Simulation summary

When amorphous indium gallium zinc oxide (In:Ga:Zn = 4:1:1 in atomic ratio) with interstitial oxygen (at a site where it rests at charge 0 as a peroxide ion, with O bonded to In at 2.32 Å, In at 2.35 Å, Zn at 2.49 Å, and O bonded to In at 2.24 Å, In at 2.27 Å, In at 2.62 Å) is calculated with HSE06 (relaxed in HSE06) (remark: a learned potential made the glass; not checked against measurements, and a related check on crystals missed; one site in one model; includes a lasting rearrangement of the glass), the trap depth E$_{c}$ − E$_{t}$ (0/−1) is 0.15 eV, the trap depth E$_{c}$ − E$_{t}$ (−1/−2) is 1.09 eV, the trap level E$_{t}$ − E$_{v}$ (0/−2) is 1.73 eV, the trap level E$_{t}$ − E$_{v}$ (0/−1) is 2.20 eV and the trap level E$_{t}$ − E$_{v}$ (−1/−2) is 1.26 eV.
When a Zn atom (bonded to 4 O at 1.95 to 2.05 Å) in amorphous In-Zn-O with In:Zn = 1:3 (defect-free, quenched sample 2) is calculated with DFT (r2SCAN) (remark: such values missed their lab check; a learned potential made the glass), the QCC C_Q for Zn-67 is 19.3 MHz and the electric field gradient asymmetry parameter is 0.85.
When the step in which adsorbed CH$_{2}$C(N)CHO and adsorbed O react to give adsorbed CH$_{2}$C(N)CO and adsorbed OH on Cu(111) is calculated with harmonic transition-state theory on rev-vdW-DF2 (remark: this method missed its lab check on barriers), the log₁₀(k$_{1}$/s⁻¹), forward step, per site with θ = 1 for each adsorbed reactant, T = 200 °C is 1.5, the log₁₀(k$_{1}$/s⁻¹), forward step, per site with θ = 1 for each adsorbed reactant, T = 300 °C is 3.7, the log₁₀(k$_{1}$/s⁻¹), forward step, per site with θ = 1 for each adsorbed reactant, T = 400 °C is 5.2 and the log10(k$_{rev}$/s⁻¹) at 300 °C, per site at unit coverages is 5.3.
We ran DFT-PBEsol on polar orthorhombic (Pca21) HfO2 with Lu on 12.5% of the cation sites and compensating vacancies on 3.12% of the O sites (stress-free, one quasi-random Hf28Lu4O62 cell, single domain, axis 1 the long one and 3 along the polarization as counted from fluorite) (remark: not checked against measurements) and found that its stiffness coefficient C44 is 74 GPa, its stiffness coefficient C55 is 56 GPa and its stiffness coefficient C66 is 101 GPa.
We ran PBE0-D3(BJ) on gaseous Zr(OMe)4(NH2Me) and found that its μ is 2.03 D, its energy of the highest occupied molecular orbital is -7.08 eV, its calculated ε$_{LUMO}$ − ε$_{HOMO}$ is 6.74 eV, its ZPE correction to the electronic energy is 608.7 kJ/mol, its molar entropy under standard conditions of pressure, 298 K is 626 J/(mol K) and its harmonic vibrational frequency of the most intense IR band is 1212 cm^-1.
When the asymmetric Σ3 (771)/(113) tilt boundary about [1$\bar{1}$0] in rock-salt-structured MgO is calculated with DFT (r2SCAN), the largest interstitial void radius, measured to the nearest nucleus is 2.01 angstrom.
When dissociative ionization of gaseous FeH(CO)$_{4}$ by electron impact to give FeH(CO)$_{3}$ + CO⁺ + 2 e⁻ is calculated with PBE0-D3(BJ)//ωB97X-D3(BJ) (remark: not checked against measurements), the 0 K thermochemical limit for the reaction is 15.36 eV.
We ran HSE06 on r2SCAN+rVV10 geometries on polar orthorhombic (Pca21) Hf$_{0.5}$Zr$_{0.5}$O$_{2}$ with Ca on 6.25% of the cation sites and W on 6.25% of the cation sites (stress-free, one quasi-random Hf14Zr14Ca2W2O64 cell, uniform polarization reversal through the tetragonal structure) (remark: not checked against measurements) and found that its polarization switching barrier is 28.3 meV per formula unit.